Computed values

MgZrIrPd (F-43m) | DFT-r2SCAN | reflectance at 450 nm 40 % | reflectance at 550 nm 39 % | reflectance at 633 nm 48 % | reflectance at 650 nm 51 %
orthorhombic MnCr$_2$Si (#71) | DFT-r2SCAN | ε$_2$^inter(0.5 eV) 35 | ε$_2$^inter(0.75 eV) 20 | ε$_2$^inter(1 eV) 21 | ε$_2$^inter(1.25 eV) 24 | ε$_2$^inter(1.5 eV) 26 | ε$_2$^inter(2 eV) 33